HF-dosed clean amorphous HfO₂, 10.0 HF/nm², recoil ejection of HF from the surface, kick along the outward normal to the group HF as a whole, which has 1 F-Hf bond to the surface and whose F lies 1.84 Å below the highest atom, 1.19 nm² cell at 0 K, one trajectory after a recoil of 1.57 eV by r2SCAN molecular dynamics (remark: may be off, as the trajectory didn't conserve energy well; a learned potential made the glass) -> maximum magnitude of the restoring force acting on the outgoing HF 0.66 eV/Å, vertical displacement of HF at maximum force 1.55 Å, emission angle θ with respect to the surface normal as the HF comes clear 48 °, translational kinetic energy of HF parallel to the surface at the moment of escape 0.19 eV, E_kin (rot. + vib.) of the outgoing HF as it escapes the surface 0.02 eV, kinetic energy of the substrate when the HF group clears the surface 0.21 eV